r2SCAN run on Nb at the Σ9 (114)[1-10] symmetric tilt grain boundary in bcc Mo, substituting for Mo 2.6 Å from the boundary plane, one solute atom per 0.84 nm² (remark: this method missed its lab check) finished: segregation energy from a substitutional site in bulk Mo (negative if bound) = 0.03 eV